r2SCAN+rVV10 predicts that AuAsO4 (space group Cc) has an exfoliation energy of 20.7 meV/Å², an exfoliation energy of 58 meV/atom, a layer ionisation energy of 7.96 eV and a layer electron affinity of 5.66 eV.

r2SCAN+rVV10 gives Bi2MoO4(TeO3)2 (space group C2/c) an exfoliation energy of 51.5 meV/Å², an exfoliation energy of 117 meV/atom, a layer ionisation energy of 6.14 eV and a layer electron affinity of 3.11 eV.

r2SCAN+rVV10 gives Bi2Sn3Te2S4 (space group R-3m) an exfoliation energy of 19.2 meV/Å², an exfoliation energy of 26 meV/atom and a layer ionisation energy of 4.86 eV.

r2SCAN+rVV10 gives HfGeTe4 (space group Cmc21) an exfoliation energy of 22.8 meV/Å², an exfoliation energy of 84 meV/atom, a layer ionisation energy of 4.94 eV and a layer electron affinity of 3.92 eV.

r2SCAN+rVV10 predicts that BaSrRhIn (space group R3m) has an exfoliation energy of 33.2 meV/Å², an exfoliation energy of 152 meV/atom, an exfoliation energy from a better stacking of 33.5 meV/Å², a layer states at Fermi level of 0.85 per eV per atom and a layer step in vacuum level of 0.02 eV.

r2SCAN+rVV10 gives CaSnCl4 (space group C2/m) an exfoliation energy of 9.9 meV/Å², an exfoliation energy of 50 meV/atom and an exfoliation energy from a better stacking of 11.2 meV/Å².

r2SCAN+rVV10 gives BaLaRh (space group R-3m) an exfoliation energy of 43.5 meV/Å², an exfoliation energy of 228 meV/atom, an exfoliation energy from a better stacking of 47.5 meV/Å², a layer states at Fermi level of 0.87 per eV per atom and a layer step in vacuum level of 0.24 eV.

r2SCAN+rVV10 predicts that BaSrIrSi (space group R3m) has an exfoliation energy of 46.1 meV/Å², an exfoliation energy of 174 meV/atom, a layer states at Fermi level of 0.84 per eV per atom, a layer step in vacuum level of 0.06 eV and a layer net moment of 0.38 μB per formula unit.

r2SCAN+rVV10 predicts that Sb2SiTe4 (space group R-3m) has an exfoliation energy of 20.8 meV/Å², an exfoliation energy of 46 meV/atom and a layer ionisation energy of 4.75 eV.

r2SCAN+rVV10 predicts that RbHC4O4Cl6 (space group C2/c) has an exfoliation energy of 12.2 meV/Å², an exfoliation energy of 23 meV/atom, a layer ionisation energy of 7.38 eV, a layer electron affinity of 2.63 eV and a layer thickness between outermost nuclei of 8.16 Å.

r2SCAN+rVV10 gives C3HF6KO4S2 (space group C2/c) an exfoliation energy of 9.3 meV/Å², an exfoliation energy of 11 meV/atom, a layer ionisation energy of 7.07 eV and a layer electron affinity of 1.35 eV.

r2SCAN+rVV10 predicts that CaSbTe2F (space group P4/nmm) has an exfoliation energy of 27.9 meV/Å², an exfoliation energy of 49 meV/atom, a layer work function of 4.67 eV, a layer thickness between outermost nuclei of 12.10 Å and a layer strain when freed of -0.3 %.